DFT (r2SCAN) predicts that Tl3CdNi4O14 (R-3m) has an E_form of -0.9 eV atom⁻¹.
DFT (r2SCAN) gives Ba2CaMnSe4 (Cmc2_1) a calculated band gap of 2.1 eV.
DFT (r2SCAN) predicts that Cs4(CN)I3 (R3m) has an average volume per atom of 42 A^3/atom.
LDA+U, by the generalised Bloch theorem gives LiCu2O2 (Pnma) an E(lowest collinear) − E(spin spiral) via the generalized Bloch theorem of 2.0 meV per magnetic atom.
r2SCAN+rVV10 predicts that AlTiSe3 (P2_1/m) has an average volume per atom of 23 A^3/atom.
r2SCAN+rVV10 gives Y8CoPd7Sb8 (F-43m) a density of 7.46 g/cm³, a ΔE vs. competing phases of 42 meV/atom, a crystal binding energy relative to isolated atoms of 5.04 eV atom⁻¹ and a N(EF) of 0.21 per eV per atom.
DFT (r2SCAN) gives TaCoB (P-62m) an E_form of -0.6 eV atom⁻¹.
the learned potential PET-MAD, at its own relaxed structure and not DFT's predicts that Sc3C4 (P4/mmm) has an equilibrium volume predicted by a machine-learned interatomic potential of 12.13 A^3/atom, a ML-potential energy of formation for structures optimised with the same potential of -0.578 eV atom⁻¹ and a machine-learned force field energy above the hull of competing phases at MLFF-optimised geometries of -26 meV/atom.